Ir(acac)3/N₂H₄ thermal ALD process for Ir on Ir(111), doses: 10 Pa for 2 s then 100 Pa for 10 s, with 5 s purges, acac: acetylacetonate; a mean-field microkinetic model on optB88-vdW//rev-vdW-DF2 (worse than guessing on published processes) (remark: this model missed its lab check; the model has no sink for the precursor's carbon, so any that stays limits growth; no growth of Ir, with solid C favoured; that may be false, as this functional puts deposition too far uphill); net Ir growth per cycle at 100 °C: 0.00 atoms/nm²; net Ir growth per cycle at 200 °C: 0.021 atoms/nm²